Calculated properties

1. C$_3$H$_3$CsN$_2$O$_3$S [P2$_1$/c]: hybrid DFT (HSE06) calculated min. direct gap 5.94 eV, calculated band gap including spin-orbit coupling 5.91 eV
2. Cs2PbI3Cl [Immm]: hybrid DFT (HSE06) calculated min. direct gap 2.51 eV, calculated band gap including spin-orbit coupling 1.74 eV, calculated lowest direct bandgap including spin-orbit interaction 1.74 eV
3. GdTeBr [Pmmn]: hybrid DFT (HSE06) calculated min. direct gap 2.21 eV, calculated band gap including spin-orbit coupling 1.93 eV
4. RbGa$_3$P$_6$O$_{20}$ [C222$_1$]: hybrid DFT (HSE06) calculated min. direct gap 6.89 eV, calculated band gap including spin-orbit coupling 6.85 eV
5. Cs$_2$NaUOF$_5$ [I4mm]: hybrid DFT (HSE06) calculated min. direct gap 3.66 eV
6. ZrRuZn$_4$ [F$\bar{4}$3m]: DFT (r2SCAN) calculated min. direct gap 0.42 eV
7. Cs2Ag2PaTe4 [C2/m]: hybrid DFT (HSE06) calculated min. direct gap 1.34 eV
8. CuInP$_2$Se$_6$ [P$\bar{3}$1c]: hybrid DFT (HSE06) calculated min. direct gap 1.27 eV, calculated band gap including spin-orbit coupling 1.25 eV
9. Cs2SrHgF6 [Fm-3m]: hybrid DFT (HSE06) calculated min. direct gap 5.76 eV, calculated band gap including spin-orbit coupling 5.19 eV, calculated lowest direct bandgap including spin-orbit interaction 5.63 eV
10. Rb$_3$Re$_2$OBr$_{10}$ [I4/mmm]: hybrid DFT (HSE06) calculated min. direct gap 1.13 eV
11. La3PSe6 [Cmc21]: hybrid DFT (HSE06) calculated min. direct gap 2.34 eV, calculated band gap including spin-orbit coupling 2.15 eV
12. CaTi$_2$O$_4$ [Cmcm]: hybrid DFT (HSE06) calculated min. direct gap 2.08 eV